Simulation summary

an O vacancy near the interface of HfO2 on Ge(001), 4.4 Å into the amorphous HfO2 from interface 2, the lower (001) face of Ge against HfO2, at a site bonded to 3 Hf; TASK (remark: one site in one model; shallow levels aren't counted; a lower structure may be missing); charge state of lowest formation energy over the whole Ge band gap 2 e
Ge dangling bond (backed by two O and one Ge) with B in place of the Ge near the interface of GeO2 on Ge(001) (model 2), 1.2 Å into the a-GeO2 from interface 1; HSE06 (remark: one site in one model; shallow levels aren't counted); charge state of lowest formation energy over the whole Ge band gap 0.00 e
interstitial H near the interface of Al2O3 on Ge(001), 2.2 Å into the Ge from interface 2, the lower (001) face of Ge against Al2O3, bonded to 1 O at charge +1, bonded to 1 Ge at charge -1; TASK (remark: one site in one model; shallow levels aren't counted; its depth differs with its charge); charge state of lowest formation energy over the whole Ge band gap 1 e